DFT results

r²SCAN run on interstitial H in amorphous In2O3 (in cells of 150 atoms), q = -1, O–H group with O–In = 2.20, 2.26, 2.48 Å and H···O = 1.8 Å to the next O (remark: a learned potential made the glass; this method's wavenumbers just missed their lab check) finished: harmonic vibrational frequency of the O-H stretch = 3156 1/cm, d(O–H) = 0.994 Å, Bader atomic charge of H = 0.59 e